DFT results

[LDA] Al2Ga2NP2Sb (Pmm2) (remark: doubtful: it includes the strain energy of another functional's geometry): formation energy per atom = -0.39 eV atom⁻¹